At the RPBE ΔSCF on r²SCAN+rVV10 geometries level, a surface Ni atom (bonded to 4 Si, and to 2 C of the adsorbate; 0.2 Å above the adsorbate-free surface's top heavy atom) beside intact adsorbed pyridine on bare NiSi(010), in the setting Pnma, whose b is the shortest axis (coverage 0.89 per nm²) (remark: its lab check passed, but had no case like this; the thin slab distorts; the surface is metastable, as it has a lower form; its calibration, in a metal, may not carry over) shows a core-level Ni 2p3/2 binding energy (from the Fermi level, calibrated to one measured line) of 853.17 eV.